According to r2SCAN+rVV10, a lone Sn ad-atom on Cu(111) has a nearest Cu neighbor distance in the transition-state geometry of the most favorable hop of 2.52 Å, a height above the topmost atom of the clean surface at the saddle point of the lowest-barrier hop of 2.08 Å, a Bader charge at the saddle point of the lowest-barrier hop of 0.37 e and an absolute value of the Hirshfeld-projected spin moment on the adatom, easiest-hop TS of 0.00 μB.